[RPBE on rev-vdW-DF2 geometries] one Ta atom on a perfect, vacancy-free 1H-TaS₂ ML sheet (freestanding) (remark: the same calculation in r2SCAN+rVV10 missed its lab check): maximum binding energy over all sites, relative to the free atom (positive = bound) = 6.38 eV, transition-state energy for penetration relative to the free atom = -3.68 eV
[rev-vdW-DF2 on r2SCAN+rVV10 geometries] one zinc atom on a free-standing graphene sheet with a four-atom vacancy (a carbon atom and its three bonded neighbours removed) (remark: the same calculation in r2SCAN+rVV10 missed its lab check): maximum binding energy over all sites, relative to the free atom (positive = bound) = 0.13 eV, energy of the lowest-energy site referenced to the adatom on the pristine sheet = 0.00 eV
[rev-vdW-DF2 on r2SCAN+rVV10 geometries] one In atom on suspended single-layer h-BN with a 21.8° tilt GB made of 5-7 rings, N-N bonded (remark: the same calculation in r2SCAN+rVV10 missed its lab check): maximum binding energy over all sites, relative to the free atom (positive = bound) = 0.57 eV, transition-state energy for penetration relative to the free atom = 3.84 eV, energy of the lowest-energy site referenced to the adatom on the pristine sheet = -0.28 eV, ΔETS for passing through the sheet (ref. adatom on pristine sheet) = 4.13 eV
[rev-vdW-DF2 on r2SCAN+rVV10 geometries] one platinum atom on free-standing graphene with a six-atom hole (one ring) whose 6 rim atoms are replaced by oxygen (remark: the same calculation in r2SCAN+rVV10 missed its lab check): maximum binding energy over all sites, relative to the free atom (positive = bound) = 2.65 eV, transition-state energy for penetration relative to the free atom = -0.57 eV, energy of the lowest-energy site referenced to the adatom on the pristine sheet = -0.80 eV, ΔETS for passing through the sheet (ref. adatom on pristine sheet) = 1.28 eV
[RPBE on r2SCAN+rVV10 geometries] one Sn atom on free-standing pristine monolayer 1H-WS2 (remark: the same calculation in r2SCAN+rVV10 missed its lab check): maximum binding energy over all sites, relative to the free atom (positive = bound) = 0.47 eV, transition-state energy for penetration relative to the free atom = 7.24 eV
[r²SCAN] CuAl₂ (I4/mcm), Ti_Al-F_i pair, θ phase structure, 96-site supercell, 1.90 Å apart, sharing no host neighbours, F beside 1 Al (remark: not checked against measurements; the interaction reaches far, so further shells and periodic images may matter): binding energy (positive for attraction) = -0.485 eV
[rev-vdW-DF2 on r2SCAN+rVV10 geometries] one Pd atom on free-standing monolayer 1T-HfS2 with one S vacancy in the upper face (remark: the same calculation in r2SCAN+rVV10 missed its lab check): maximum binding energy over all sites, relative to the free atom (positive = bound) = 4.79 eV, transition-state energy for penetration relative to the free atom = -2.34 eV, energy of the lowest-energy site referenced to the adatom on the pristine sheet = -1.38 eV, ΔETS for passing through the sheet (ref. adatom on pristine sheet) = 1.07 eV
[r²SCAN] Al (Fm3̄m), O-S pair, with O interstitial and S substituting off-center for Al,, supercell of 108 sites, pair distance 2.94 Å, 1 shared host neighbour, O with 4 and S with 3 neighbouring Al (remark: not checked against measurements; may include binding to the vacancy beside S): binding energy (positive for attraction) = 0.269 eV
[RPBE on rescaled r2SCAN geometries] Cu (Fm3̄m), pair of oxygen interstitials, 108-atom host supercell (remark: not checked against measurements): binding energy (most stable structure identified, positive for attraction and negative for repulsion) = 0.274 eV
[r2SCAN+rVV10] single Sn atom on freestanding monolayer 1H-MoS₂ with a V_Mo defect (remark: this method missed its lab check): maximum binding energy over all sites, relative to the free atom (positive = bound) = 5.73 eV, transition-state energy for penetration relative to the free atom = -3.68 eV, most favourable site energy per Sn atom relative to bulk Sn = -2.34 eV, energy relative to bulk Sn at the transition state for passing through = -0.29 eV, energy of the lowest-energy site referenced to the adatom on the pristine sheet = -4.54 eV, ΔETS for passing through the sheet (ref. adatom on pristine sheet) = -2.50 eV
[r2SCAN+rVV10] single Cu atom on freestanding pristine monolayer PtSe₂ in the 1T phase (remark: this method missed its lab check): maximum binding energy over all sites, relative to the free atom (positive = bound) = 2.19 eV, transition-state energy for penetration relative to the free atom = -0.91 eV, most favourable site energy per Cu atom relative to bulk Cu = 1.95 eV, energy relative to bulk Cu at the transition state for passing through = 3.22 eV
[HSE06+rVV10 on r2SCAN+rVV10 geometries] one Nb atom on free-standing graphene with a divacancy whose 4 rim atoms each carry one H (remark: the same calculation in r2SCAN+rVV10 missed its lab check; a lower state that displaces an atom of the sheet isn't counted): maximum binding energy over all sites, relative to the free atom (positive = bound) = 3.02 eV, energy of the lowest-energy site referenced to the adatom on the pristine sheet = -1.82 eV